| crystal | case | functional | result |
|---|---|---|---|
| PH3 adsorbed on β-Si3N4(0001) with 6.0 Cl and 6.0 NH per nm² | coverage 0.67 per nm², intact | r2SCAN+rVV10 | deformation energy of the surface 0.00 eV; adsorbate contribution to the deformation energy 0.00 eV; interaction energy between the distorted adsorbate and distorted surface -0.15 eV; adsorption energy contribution from nonlocal vdW correlation -0.10 eV; adsorption ΔZPE 0.02 eV; highest adsorbate harmonic frequency 2402 1/cm |
| Br on the clean (1̄11) surface of monoclinic ZrO₂ | 0.75/nm² coverage | r2SCAN+rVV10 | deformation energy of the surface 0.35 eV; interaction energy between the distorted adsorbate and distorted surface -1.66 eV; adsorption energy contribution from nonlocal vdW correlation -0.20 eV; adsorption ΔZPE 0.02 eV; highest adsorbate harmonic frequency 138 1/cm |